Within r²SCAN, a complex of a phosphorus antisite on the indium site and an indium monovacancy in cubic indium monophosphide (F-43m, cubic) (charge -1, atom: P with 4 P at 2.18 to 2.26 Å, part of the defect) is found to have a net Bader charge on P in the ground state of 0.04 e and a shift in the QTAIM atomic charge of P from its value in the defect-free crystal of 0.86 e.